First-principles data

Crystal & System & Method & Remark & Result \\
\hline
N on As's site with added H near the interface of Al2O3 on As-terminated In0.5Ga0.5As(001) & d = 3.8 Å into In$_{0.5}$Ga$_{0.5}$As, interface 1: upper As-term. In$_{0.5}$Ga$_{0.5}$As(001)/Al$_2$O$_3$ & HSE & one site in one model; not checked against measurements & energy required to remove the H atom to a free neutral atom at fixed defect charge 0 2.53 eV; binding energy relative to an isolated H atom (positive if bound) with the Fermi level at the valence band maximum of In$_{0.5}$Ga$_{0.5}$As 3.28 eV; H binding energy relative to the gas-phase atom (positive when bound, E$_F$ midway between the VBM and CBM of In$_{0.5}$Ga$_{0.5}$As) 3.02 eV; energy gain on capture of a neutral H atom from vacuum (Fermi level at the In$_{0.5}$Ga$_{0.5}$As conduction-band minimum, positive if exothermic) 2.76 eV \\
O-deficient site (V_O) with added H close to the a-HfO$_2$/a-SiO$_2$ interface & at a depth of 2.0 Å in amorphous HfO$_2$ from interface 1 & HSE & one site in one model; the defect moves or rebonds away from this site; a lower structure may be missing; the passivant doesn't stay bonded at the defect; a nearby site is lower; a lower state of another sort isn't counted; not checked against measurements & energy required to remove the H atom to a free neutral atom at fixed defect charge +2 0.48 eV \\
O-deficient site (V_O) with added H close to the a-HfO$_2$/a-Al$_2$O$_3$ interface & at a depth of 1.9 Å in amorphous HfO$_2$ from interface 1 & r²SCAN & one site in one model; not checked against measurements & energy required to remove the H atom to a free neutral atom at fixed defect charge +1 3.83 eV; energy required to remove the H atom to a free neutral atom at fixed defect charge 0 3.55 eV; energy required to remove the H atom to a free neutral atom at fixed defect charge -1 3.61 eV; H binding energy with E$_F$ at the conduction band edge of a-HfO$_2$ (free-atom reference, positive = bound) 2.91 eV \\
Al-deficient site (V_Al) with added H close to the a-Al$_2$O$_3$/a-InGaZnO$_4$ interface & at a depth of 1.8 Å in amorphous Al$_2$O$_3$ from interface 1 & r²SCAN & one site in one model; not checked against measurements & energy required to remove the H atom to a free neutral atom at fixed defect charge -1 5.15 eV \\